{"compound": "monoclinic HfO2(010) between Pt(111) electrodes", "system": "model's only Pt atom bonded to nine Pt and two Hf in the electrode in a stack", "method": "PBEsol on r²SCAN geometries", "remark": "atoms' shifts narrowly missed their lab check; one small model of the interface", "Pt 4f binding-energy shift in the initial-state approximation with respect to the mean peak position in the electrode interior [eV]": -0.53}